Simulation summary

Hf6In5Sb [Cmmm, no. 65], (010) surface, 13.2 Å thin film by r2SCAN => specific surface energy 1.32 J m⁻²